Task: estimate the r2SCAN result for Nd$_2$O$_2$S (P$\bar{3}$m1, No. 164).
Answer: Nd 5d orbital occupancy per atom 1.4, occupied Nd 5d band center relative to the valence band maximum -2.49 eV, O 2p orbital occupancy per atom 4.8, occupied O 2p band center relative to the valence band maximum -2.20 eV, S 3p orbital occupancy per atom 4.8 and occupied S 3p band center relative to the valence band maximum -1.21 eV

Q: What does r2SCAN give for Sr2Pt3Sn (R-3m)?
A: The bandwidth of hyperbolic dispersion is 0.00 eV and the average interband dielectric loss factor ε″ over the 800–2500 nm band is 38.

Q: What does r2SCAN+rVV10 give for Zn$_5$In$_2$Te$_8$ (I$\bar{4}$m2, No. 119)?
A: The single-crystal elastic constant C11 is 75.4 GPa, the single-crystal elastic constant C12 is 16.9 GPa, the single-crystal elastic constant C13 is 32.5 GPa, the single-crystal elastic constant C33 is 58.8 GPa, the single-crystal elastic constant C44 is 28.5 GPa and the single-crystal elastic constant C66 is 13.2 GPa.

Task: estimate the r2SCAN result for Zr$_4$MnBi$_2$ (I4/mcm, No. 140).
Answer: ΔH$_f$ -0.41 eV/atom

Task: estimate the r2SCAN result for Ni$_8$AlP$_2$ (Immm, No. 71).
Answer: ε$_2$^inter(3 eV) 9.6 and ε$_2$^inter(5 eV) 6.9

Task: estimate the r2SCAN result for MgCr2Pt9 (P4/mmm).
Answer: calculated band gap with SOC 0.00 eV

Q: What does r2SCAN+rVV10 give for K$_2$AuVS$_4$ (Fddd, No. 70)?
A: The V–S nearest-neighbor distance is 2.18 Å, the Au–S nearest-neighbor distance is 2.45 Å and the K–S nearest-neighbor distance is 3.21 Å.

Task: estimate the r2SCAN result for Ta2VFe (P4/mmm).
Answer: calculated energy gap 0.00 eV

Task: estimate the r2SCAN result for SrCuMn$_2$Se$_4$ (Cmcm, No. 63).
Answer: magnetization M 1.12 Bohr magnetons per atom

Q: What does r2SCAN give for Ca2Al (C2/m)?
A: The first-neighbor distance r(Al–Al) is 2.66 Å and the Ca–Al nearest-neighbor distance is 3.19 Å.

Task: estimate the HSE06 result for CsRa$_2$Ni$_2$F$_9$ (R3m, No. 160).
Answer: calculated energy gap 6.37 eV

Q: What does r2SCAN give for SrCa$_3$Cu (P2$_1$/m, No. 11)?
A: The Cu 3d orbital occupancy per atom is 9.9 and the normalized first moment of the occupied Cu 3d projected density of states about E$_F$ is -3.09 eV.

Q: What does r2SCAN give for SrTh(CN2)3 (R3)?
A: The EFG tensor eigenvalue V$_{zz}$ for Sr is -0.67 ×10²¹ V/m², the asymmetry parameter η of the Sr EFG tensor is 0.00, the size of the Sr NMR quadrupolar coupling C$_Q$ is 4.91 MHz, the highest nuclear quadrupole resonance frequency of strontium is 0.819 MHz, the EFG tensor eigenvalue V$_{zz}$ for Th is -29.9 ×10²¹ V/m² and the asymmetry parameter η of the Th EFG tensor is 0.00.

Task: estimate the r2SCAN result for BaMg$_5$ (F$\bar{4}$3m, No. 216).
Answer: real permittivity ε′ at 633 nm -21 and dielectric loss factor ε″ at 633 nm wavelength 14

Task: estimate the r2SCAN result for Y$_2$Fe$_2$RhIr$_2$B$_4$ (Fmmm, No. 69).
Answer: real permittivity ε′ at 633 nm 3.5 and dielectric loss factor ε″ at 633 nm wavelength 18

Task: estimate the r2SCAN result for LaIrSn$_3$ (Pmn2$_1$, No. 31).
Answer: total DOS at the Fermi energy calculated with SOC 0.32 per eV per atom